First-principles data

crystal & space group & case & theory & remark & result \\
\hline
reaction N2H4* → 2 NH2* on Ru(10-15) precovered with 1.2 dmbd per nm² & - & 1.69 nm² cell, dmbd: 2,3-dimethylbutadiene & harmonic transition-state theory on RPBE//rev-vdW-DF2 & any barrier to entering the layer is left out & log10 of the reaction probability per collision from the gas (300 °C, if the layer doesn't block it) 0.0 \\
aluminum & #225 & kink in a close-packed, triangular-microfaceted step of type B bounding the (111) terrace, using the kinked (9 11 5) surface without reconstruction, kink separation 7.1 Å, terraces of width 8.2 Å & LDA on rescaled PBEsol geometries & the same calculation in r2SCAN+rVV10 missed its lab check; not converged with the slab's thickness or the k-mesh & kink formation energy 93 meV; mean distance between thermal kinks (estimated at 25 °C for independent kinks) 5.5 nm; mean distance between thermal kinks (estimated at 200 °C for independent kinks) 1.7 nm; mean distance between thermal kinks (estimated at 400 °C for independent kinks) 0.99 nm \\
Co diffusion along the coincidence interface of Cu(111) with Si-terminated 3C-SiC(111) & - & matched at 13:9 surface cells, rotated by 13.9°, SiC strained by -1.4% and -1.4% & DFT-PBEsol & the same calculation in r2SCAN missed its lab check; an idealized interface & migration barrier of the pair of substitutional Co and a vacancy on Cu sites (along [-101]) 1.08 eV; migration barrier of the pair of substitutional Co and a vacancy on Cu sites (along [1-21]) 1.08 eV; migration barrier of the Co interstitial or interstitialcy (along [-101]) 1.52 eV; migration barrier of the Co interstitial or interstitialcy (along [1-21]) 1.52 eV \\
gaseous Ir(C4H6) & - & name: (butadiene)iridium & G0W0@ωB97X-D3(BJ)//ωB97X-D3(BJ) & not checked against measurements & binding energy of occupied level 19 (counted from the highest, with levels of like energy grouped) 26.0 eV \\
BaTiO3(001) slab in the tetragonal P4mm phase between two O-terminated RuO2(110) contacts held at equal potential & - & 11 cation planes thick, ending in TiO2, rutile RuO2 strained to fit the film, abrupt single-domain model, polarity named as it started, at the interface that the polarization points away from & r2SCAN+rVV10 & not checked against measurements; the film didn't stay uniform, so its phase and any polarization are only the starting ones & distance from the film's outermost cations to the electrode's first plane 1.77 Å; buckling of the electrode's first plane 0.05 Å; Bader charge of the nearer half of the electrode -0.13 e/nm²; mean Bader charge of the film's outermost O -1.12 e; greatest height of the film's O beyond its outermost cations 1.00 Å \\
amorphous Ga-Zn mixed oxide with a molar Ga-to-Zn ratio of 2:1 & - & O atom (bonded to 2 Ga and 1 Zn; 3.03 Å from the defect) at interstitial H (charge -1; as H on metal; nearest metals Ga at 1.5 Å, Zn at 2.2 Å, Ga at 2.7 Å, Ga at 3.2 Å and Zn at 3.7 Å) & HSE06 on r2SCAN geometries & such values missed their lab check; a learned potential made the glass; usually not the lowest form at this charge & quadrupole coupling C_Q of ¹⁷O 4.14 MHz \\
ordered In0.5Al0.5P & #115 & Gd replacing Al & DFT-r2SCAN & - & Bader charge of the Gd atom (defect charge 0) 1.73 e \\
Pd adatom on Ni(100) & - & - & transition-state theory on RPBE & the same calculation in r2SCAN+rVV10 missed its lab check on barriers & rate per path of hopping in the easiest direction (25 °C) 50 s⁻¹; rate per path of hopping in the easiest direction (100 °C) 7200 s⁻¹; rate per path of hopping in the easiest direction (250 °C) 2.1e+06 s⁻¹; rate per path of hopping in the easiest direction (400 °C) 4.8e+07 s⁻¹ \\
2H-MoS2 (P63/mmc) with As on 1.56% of the S sites (5.8×10²⁰ cm⁻³) & - & bulk layered crystal, periodic array of neutral dopants, at the undoped r2SCAN+rVV10 lattice, no spin-orbit coupling & r2SCAN on r2SCAN+rVV10 geometries & not checked against measurements & dopant scattering potential for holes (rms matrix element times cell volume, between states 0.57 Å⁻¹ apart and 0.48 eV from the band edge) 60 eV Å³ \\
wurtzite aluminum nitride & #186 & N-Zr pair (N(i)–Zr(Al)), charge +1, spin 1/2, about C1 symmetry, nucleus: Zr with 6 N at 2.03 to 2.66 Å, part of the defect, 2.06 Å from the atom with the most spin & PBEsol on HSE06 geometries & - & quadrupole coupling eQVzz/h of ⁹¹Zr 42.7 MHz; net spin on the atom (in its Voronoi cell) -0.006 electrons \\
gaseous AsMe2(NiPr2) & - & name: (diisopropylamino)dimethylarsine & G0W0@ωB97X-D3(BJ)//ωB97X-D3(BJ) & not checked against measurements & binding energy of occupied level 16 (counted from the highest, with levels of like energy grouped) 22.1 eV; binding energy of occupied level 17 (counted from the highest, with levels of like energy grouped) 22.7 eV; binding energy of occupied level 18 (counted from the highest, with levels of like energy grouped) 23.5 eV; binding energy of occupied level 19 (counted from the highest, with levels of like energy grouped) 24.8 eV; binding energy of occupied level 20 (counted from the highest, with levels of like energy grouped) 27.5 eV \\
amorphous oxide with a metal composition of In:Ga:Zn = 1:4:1 & - & O atom (of a hydroxyl; neighbours Ga at 1.97 Å (which has 4 O), Ga at 2.04 Å (4 O), Zn at 2.09 Å (4 O); H at 1.002 Å; 1.0 Å from the defect) at interstitial H (charge -1; as a hydroxyl; nearest metals Ga at 2.3 Å, Zn at 2.6 Å, Ga at 2.6 Å, In at 2.8 Å and Zn at 2.9 Å) & DFT-r2SCAN & not checked against measurements; a learned potential made the glass; metals trap two of the electrons, and in HSE06 such forms are almost never as stable as charge +1; includes a lasting rearrangement of the glass; without the cell's charged background, about 0.2 eV higher per unit of positive charge; with the core hole its sign may differ & initial-state O 1s binding-energy shift (relative to its element's mean in the defect-free film) 1.63 eV; initial-state O 1s binding-energy shift (relative to the same atom without the defect) 1.16 eV \\
superlattice of alternating (111) layers of perovskite BaTiO3 and BaZrO3 & - & 1 and 1 cation planes in turn, stress-free, space group Fm-3m, pseudocubic axes a ≤ b ≤ c, single domain at 0 K and fixed strain & DFT-PBEsol & the same calculation in r2SCAN+rVV10 missed its lab check & mean static permittivity 117; static permittivity normal to the layers 117; static permittivity along a 117; static permittivity along b 117; static permittivity along c 117 \\
germanium & #227 & Pt substituting for Ge at the 90° Shockley partial, Burgers vector 1/6⟨112⟩, line along ⟨110⟩, glide plane (111), core structure: glide set, with the double-period reconstruction, one defect per 16.1 Å of line & HSE06 on r2SCAN geometries & the same calculation in r2SCAN missed its lab check in Si; an electronic state is unsure & binding energy to the dislocation (positive if they attract, Fermi level 0.04 eV above the valence band) 0.94 eV; binding energy to the dislocation (positive if they attract, Fermi level 0.61 eV above the valence band) 1.42 eV \\
amorphous oxide with a metal composition of In:Ga:Zn = 3:2:1 & - & In atom (bonded to 6 O; 3.77 Å from the defect) at an O vacancy holding one H (charge +1; as H on metal; the missing O was bonded to 1 In, 1 Ga and 1 Zn; nearest metals Ga at 1.8 Å, In at 2.1 Å, Zn at 2.3 Å, Ga at 3.1 Å and In at 3.7 Å) & LAK on r2SCAN geometries & such values missed their lab check, which had only other elements; a learned potential made the glass & quadrupole coupling C_Q of ¹¹⁵In -100 MHz \\
polar Pca2₁ phase of ZrO2 with 6.25 cat.% In and compensating vacancies on 1.56% of O sites & - & (001) film, 0% biaxial strain, Zr30In2O63 SQS cell, homogeneous polarization switching via Pbcm with O crossing the cation planes & DFT-r2SCAN & the same calculation in r2SCAN+rVV10 missed its lab check; real films switch at far lower fields & intrinsic coercive field from the path's steepest slope (forward) 17.2 MV/cm; intrinsic coercive field from the path's steepest slope (backward) 15.1 MV/cm \\
shorted metal-ferroelectric-metal structure of Pca2_1 ZrO2(111) with Re(0001) as top and bottom electrodes & - & 6 cation planes thick, hcp Re strained to fit the film, abrupt single-domain model, polarization counted from cubic fluorite, at the interface that the polarization points away from & r2SCAN+rVV10 & not checked against measurements & distance from the film's outermost cations to the electrode's first plane 2.93 Å; buckling of the electrode's first plane 0.20 Å; Bader charge of the nearer half of the electrode 1.53 e/nm²; mean Bader charge of the film's outermost O -1.27 e; greatest height of the film's O beyond its outermost cations 0.94 Å \\
bare GaAs(110) & - & surface As atom (bonded to 3 Ga, and to Si of the adsorbate; 0.3 Å below the adsorbate-free surface's top heavy atom) beside the adsorbed product of the step Si2Cl6 → SiCl3* + SiCl3* (SiCl3 = trichlorosilyl), coverage 0.74 per nm² & HSE06 ΔSCF on r2SCAN+rVV10 geometries & its lab check passed, but had no case like this; the product may have lower forms & core-level As 3d5/2 binding-energy shift (relative to the substrate's own line) 0.76 eV \\
(0001) surface of β-Si3N4 bearing 6.0 NH2 and 6.0 NH per square nanometer & - & band of the Si-N stretch of NH2 bonded to Si (one mode per cell) at the reacting site after the step N-H* + SiMe3Cl → N-SiMe2Cl* + CH4, A_cell = 1.5 nm² & rev-vdW-DF2 & not checked against measurements; the product may have lower forms & infrared intensity (per cell, field normal to the surface) 13 km/mol \\
amorphous Ga-Zn mixed oxide with a molar Ga-to-Zn ratio of 5:1 & - & O atom (bonded to 3 Ga; 2.72 Å from the defect) at interstitial H (charge +1; as a hydroxyl; nearest metals Ga at 2.4 Å, Ga at 2.5 Å, Ga at 2.9 Å, Ga at 3.1 Å and Zn at 3.3 Å) & DFT-r2SCAN & such values missed their lab check; a learned potential made the glass & quadrupole coupling C_Q of ¹⁷O 5.77 MHz; field-gradient asymmetry η 0.27 \\
clean Cu2O(111) surface & - & C atom (bonded to 3 H and N; one of 2 alike) of intact adsorbed SiMe3(NMe2), θ = 0.81 nm⁻² & PBEsol ΔSCF on r2SCAN+rVV10 geometries & not checked against measurements; another termination may be more stable; the surface is metastable, as it has a lower form & core-level C 1s binding-energy shift (relative to C bonded to 3 H and N in gaseous SiMe3(NMe2)) -0.26 eV \\
an O vacancy near the interface of SiO2 on the polar faces of 4H-SiC & - & 1.7 Å into the amorphous SiO2 from interface 2, the C face, (000-1), of 4H-SiC against SiO2, at a site bonded to 2 Si & TASK & one site in one model; involves a charge that breaks a bond of the interface's own; the same calculation in HSE06 missed its lab check & transition level above valence band of 4H-SiC (0/-1) 1.85 eV \\
amorphous form of Ga2O3 & - & Ga atom (bonded to 4 O at 1.83 to 1.92 Å), quenched structure 7, no defects & r2SCAN with semicore states & such values missed their lab check; a learned potential made the glass & quadrupole coupling C_Q of ⁷¹Ga 30.9 MHz \\
3C-silicon carbide & - & Sn replacing C, defect charge +2, spin moment 2 μ_B, concentration 1·10²⁰ cm⁻³, neglecting scattering by free electrons and holes & HSE06 (partly with r2SCAN force constants) + T-matrix and Boltzmann transport & the same calculation in r2SCAN missed its lab check on dopants that give free carriers; the defect's scattering is probably a little low; leaves out scattering by the defect's spin or reorientation; may not be converged in the phonon mesh; rough, as its electronic state depends on the k-points & lattice thermal conductivity at 300 K (with only the defect's force-constant change) 216 W/(m K) \\